Computed values

Compound & Symmetry & System & Theory & Result \\
\hline
Ba$_{4}$Zr$_{3}$O$_{10}$ & I4/mmm & under an applied pressure of 4 GPa & SevenNet-l3i5+D3(BJ) (machine-learned potential) & average volume per atom 15.6 Å³/atom \\
FePTe$_{4}$ & C2/m & - & r2SCAN-L & DOS near E$_{F}$ (about ±0.2 eV) 0.604 states/eV per atom \\